DFT results

crystal	space group	system	functional	result
W₃NbS₃Se₅	P3m1, #156	P = 3 GPa	GFN1-xTB (tight binding)	density of states within about 0.4 eV of the Fermi energy 0.351 states/eV per atom
BeSe₂	Pnnm, #58	-	HSE06	average volume per atom 17.5 Å^3/atom